First-principles data

wurtzite AlN, Ti–Si defect pair (Ti_Al–Si_Al), charge -1, spin 3/2, about C1 symmetry, nucleus: N with 4 Al at 1.85 to 1.91 Å, 3.51 Å from the atom with the most spin by PBEsol on HSE06 geometries → isotropic part of the nitrogen-14 hyperfine tensor 14.3 MHz, dipolar hyperfine coupling T of ¹⁴N (A∥ = A_iso + 2T) 0.79 MHz, quadrupolar coupling constant C_Q for nitrogen-14 -0.11 MHz, spin density integrated over the atom's Voronoi cell 0.075 electrons